B2NAs (P-4m2) (+1% biaxial strain in the (110) plane) was studied in DFT (PBEsol), where its strain energy equals 2.503 meV atom⁻¹ and its direction-averaged in-plane stress σip (positive for tension) equals 4.381 GPa.